HSE06 ΔSCF on r²SCAN geometries gives B on C's site next to S on C's site in 4H-SiC (P63mc) (4H polytype, charge -1, on the C site with 4 Si at 1.88 to 1.90 Å and the C site with 4 Si at 1.89 Å, atom: S with 4 Si at 2.14 to 2.46 Å, part of the defect) (remark: such values missed their lab check, which had only other elements) a S 2p XPS chemical shift vs. S on the C site (q = +2) of -1.94 eV.